DFT results

According to HISS, ludlockite PbFe4As10O22 (ε_biax = -1% in the (001) plane) (remark: not the ground state) has a net moment of 0.54 μB per atom. According to BEEF-vdW, CrNi2Al3 (P4/mmm) (remark: not the ground state) has a net moment of 0.00 μB per atom.